Calculations on Fe3NiGa12 (Amm2) with DFT-PBEsol yield a mean interatomic distance between iron and its 9 nearest neighbouring atoms of 2.432 Å.
With DFT-r2SCAN, we obtain for FeOs3In12 (Amm2) a mean interatomic distance between iron and its 9 nearest neighbouring atoms of 2.721 Å.
With DFT-r2SCAN, we obtain for Ti8FeCo3In4 (P1) a mean interatomic distance between iron and its 9 nearest neighbouring atoms of 2.534 Å.
Calculations on FeNiGa6 (Pmn21) with DFT-PBEsol yield a mean interatomic distance between iron and its 9 nearest neighbouring atoms of 2.419 Å.